Simulation summary

| Compound | Space group | System | Method | Remark | Result |
|---|---|---|---|---|---|
| NbWS4 | P2/m | - | r2SCAN+D3(BJ) | - | calculated density 5.977 g cm⁻³; mean nearest-neighbour (NN) spacing 2.430 Å; average distance from Nb to its 6 nearest neighbors 2.461 Å; average distance from W to its 6 nearest neighbors 2.424 Å |
| Au4Al | Cmmm | (010) slab, film thickness 4.9 Å | r2SCAN | - | density of states within about 0.2 eV of the Fermi energy 0.291 states/eV per atom |
| TaNbV2N4 | P-6m2 | C at the N position (next to 3 Ta and 3 V), 1 of 16 replaced | vdW-DF-cx | doubtful: it includes the strain energy of another functional's geometry | energy of substitution 1.86 eV |
| Mg2SnSiN4 | P2_1 | neutral Mg vacancy (site 2 of 2), calculated in a cell of 32 atoms | ωB97X | - | calculated occupied-unoccupied gap 6.198 eV; total spin moment m_s of the cell 2 Bohr magnetons; maximum site-projected spin moment 0.593 Bohr magnetons |
| Ta2Ni3 | P4/nmm | (100) slab, film thickness 9.4 Å | r2SCAN | - | mean nearest-neighbour (NN) spacing 2.499 Å; slab thickness between the outermost nuclei 7.688 Å; shortest interatomic distance 2.454 Å |
| Os4Sb4TeS3 | P1 | - | PBEsol | - | cell volume per atom 19.3 Å^3/atom |
| Ge2ZrF8 | C2/m | - | vdW-DF3-opt2 | - | calculated energy gap 4.36 eV |
| Ca2Ga2O5 | Ima2 | C substituting for O (4-fold site), 1 in 20 | HSE06 | - | calculated largest spacing between adjacent energy levels near the Fermi level 2.958 eV; calculated occupied-unoccupied gap 2.958 eV; total spin moment m_s of the cell 2 Bohr magnetons |
| MgRh6Si4 | P-6m2 | neutral Si vacancy (9-fold site), supercell size: 33 atoms, reference: pure elements | optB86b-vdW | doubtful: it includes the strain energy of another functional's geometry | ΔE_f 4.67 eV |
| Hf5C4N | C2/m | neutral N antisite on the C site (site 2 of 2), supercell size: 30 atoms, reference: pure elements | SevenNet-l3i5 (machine-learned potential) | - | ΔE_f -1.85 eV |
| AgPbSeF | P4/nmm | - | vdW-DF-cx | - | calculated largest spacing between adjacent energy levels near the Fermi level 1.198 eV; calculated occupied-unoccupied gap 1.198 eV |
| Mg6Sn5Bi | C2/m | Zn substituting for Sn (site 3 of 3), 1 in 10 | PET-OMat-S (machine-learned potential) | - | energy of substitution 0.18 eV |
| Fe4Pt5Ni | P4/mmm | (110) surface, 7.6 Å film | EAM (force field) | - | surface energy σ 2.64 J/m² |
| Ta6NbVC4 | P3m1 | neutral C vacancy (site 2 of 4), calculated in a cell of 48 atoms | r2SCAN0 | doubtful: the moment doesn't fit the electron count, so bands are partly filled on this k-mesh | calculated occupied-unoccupied gap 0.000 eV; total spin moment m_s of the cell 3.111 Bohr magnetons; maximum site-projected spin moment 1.174 Bohr magnetons |
| Sr3PdSn3Bi2 | P-62m | (10-10) slab, film thickness 14.1 Å | r2SCAN | - | mean nearest-neighbour (NN) spacing 3.037 Å; slab thickness between the outermost nuclei 12.57 Å; shortest interatomic distance 2.831 Å |
| SrRuGa | - | (101)-oriented slab, around 8 Å in thickness, indices relative to the ordered structure's axes, outermost Ga exchanged for Sn | PBEsol | - | density of states within about 0.2 eV of the Fermi energy 0.962 states/eV per atom |
| MgTaN2 | I41/amd | (101) surface, 7.7 Å film | HSEsol+SOC | doubtful | work function φ 2.46 eV |
| BiSb2GaTe6 | Cm | atomically thin sheet, number of layers: 1 | r2SCAN+D3(BJ)-ATM | - | ΔH_f -0.13 eV/atom |
| Ca3SiO4Br2 | P-1 | (010) slab, film thickness 14.6 Å | PBEsol+D3 | doubtful: it includes the strain energy of another functional's geometry | surface energy σ 0.72 J/m² |
| TiV3 | Fm-3m | Hf at the Ti position, 1 of 8 replaced | AM05 | - | density of states within about 0.4 eV of the Fermi energy 1.804 states/eV per atom |
| MgZr2N3 | Pnma | - | PET-MAD-S 1.6 (machine-learned potential) | - | lowest zone-center optical phonon frequency (negative if imaginary) 112.3 cm^-1 |
| LaAu10Ag2 | P-1 | Cd substituting for Au (site 5 of 6), 1 in 20 | vdW-DF2 | doubtful: it includes the strain energy of another functional's geometry | energy of substitution -0.36 eV |
| Ta4FeRh | P4/mcc | - | r2SCAN | - | cell volume per atom 16.2 Å^3/atom |
| NbTi2Si3C6 | P3m1 | neutral Nb antisite on the Si site (site 1 of 3), calculated in a cell of 48 atoms | HSE12s | - | density of states within about 0.4 eV of the Fermi energy 0.243 states/eV per atom |
| Lu2ScCuO6 | P-1 | - | AK13 | - | calculated energy gap 0.95 eV |
| TaRuFeAl | F-43m | - | TASK | - | calculated largest spacing between adjacent energy levels near the Fermi level 0.553 eV; calculated occupied-unoccupied gap 0.553 eV |
| InAl3P2As2 | P3m1 | neutral As vacancy (next to 4 Al), supercell size: 32 atoms, reference: pure elements | HSE06 | doubtful: it includes the strain energy of another functional's geometry | ΔE_f 4.43 eV |
| La2NiTiO6 | P2_1/c | (010) slab, film thickness 8.3 Å | r2SCAN | - | surface energy σ 1.26 J/m² |
| Ba2Sc2O5 | P4/mmm | Ti at the Sc position, 1 of 8 replaced | GAM | doubtful | total spin moment m_s of the cell 0.185 Bohr magnetons; maximum site-projected spin moment 0.011 Bohr magnetons |
| CeNiAs | P-6m2 | - | HSE06 | - | density of states within about 0.4 eV of the Fermi energy 0.204 states/eV per atom; spin polarization P close to the Fermi level 26.95 %; maximum site-projected spin moment 0.977 Bohr magnetons |
| Cs8Ag3AuBi4 | C2/m | - | PBEsol | - | calculated energy gap 0.89 eV |
| RuIr2Co2 | - | (0001)-oriented slab, around 10 Å in thickness, indices relative to the ordered structure's axes, outermost Ir exchanged for Ag | LDA | - | work function φ 4.86 eV |